| Crystal | Space group | System | Theory | Remark | Result |
|---|---|---|---|---|---|
| sapphire (alumina) | - | O-C pair (Oᵢ–C_Al), charge 0, spin 1/2, about C1 symmetry | DD-PBE0 on HSE06 geometries | this charge is never the stable one | net spin on all the Al atoms -0.01 electrons; net spin on all the C atoms 0.05 electrons; net spin on all the O atoms 0.96 electrons |
| 2H-aluminum nitride | - | N-site Ge (GeN), charge +1, spin 1, about Cs symmetry | DD-PBE0 on HSE06 geometries | - | net spin on all the Al atoms 0.47 electrons; net spin on all the Ge atoms 0.93 electrons; net spin on all the N atoms 0.60 electrons |
| alpha-quartz SiO2 | P3221 | Al on Si's site, charge +1, spin 1, about C2 symmetry | r²SCAN on HSE06 geometries | HSE06, which gave the structure, may spread the hole too far | net spin on all the Al atoms -0.02 electrons; net spin on all the O atoms 2.07 electrons; net spin on all the Si atoms -0.05 electrons |
| monoclinic hafnium oxide | P2₁/c | N-Al pair (NO–AlHf), charge +1, spin 1/2, on the O site with 3 Hf at a mean 2.08 Å, about C1 symmetry | DD-PBE0 on HSE06 geometries | this charge is never the stable one | net spin on all the Al atoms 0.00 electrons; net spin on all the Hf atoms 0.00 electrons; net spin on all the N atoms 0.75 electrons; net spin on all the O atoms 0.25 electrons |
| InGaZnO4 | P2/m | Al on Ga's site next to interstitial O, Ga and Zn ordered in rows, charge +1, spin 1/2, about Cs symmetry | hybrid DFT (HSE06) | - | net spin on all the Al atoms 0.00 electrons; net spin on all the Ga atoms 0.00 electrons; net spin on all the In atoms 0.01 electrons; net spin on all the O atoms 0.99 electrons; net spin on all the Zn atoms 0.00 electrons |
| diamond cubic silicon | - | In-Al pair (InSi–AlSi), charge -1, spin 1/2, about C3v symmetry | PBEsol on HSE06 geometries | - | net spin on all the Al atoms 0.23 electrons; net spin on all the In atoms 0.21 electrons; net spin on all the Si atoms 0.56 electrons |
| sinoite (disilicon dinitride oxide) | - | Si-site Al (AlSi), charge +1, spin 1, about C1 symmetry | PBEsol on HSE06 geometries | - | net spin on all the Al atoms 0.00 electrons; net spin on all the N atoms 1.74 electrons; net spin on all the O atoms 0.27 electrons; net spin on all the Si atoms 0.00 electrons |
| β-Si3N4 | P63/m | Al on Si's site next to interstitial H, charge -1, spin 1/2, about Cs symmetry | PBEsol on HSE06 geometries | this charge is never the stable one | net spin on all the Al atoms 0.00 electrons; net spin on all the H atoms 0.75 electrons; net spin on all the N atoms 0.24 electrons; net spin on all the Si atoms 0.01 electrons |